DFT results

compound; case; functional; remark; C-H bond distance [angstrom]; bond distance R(C–C) [angstrom]
Al2O3(0001) (α phase, clean surface); "C atom (in C9H24HfN3; bonded to 3 H and C; 3.2 Å above the adsorbate-free surface's top heavy atom; one of 2 alike) of the adsorbed product of the step Hf(NEtMe)4 → Hf(NEtMe)3* + NEtMe*, 0.73 nm⁻² coverage"; r²SCAN+rVV10; the product may have lower forms; 1.09; 1.52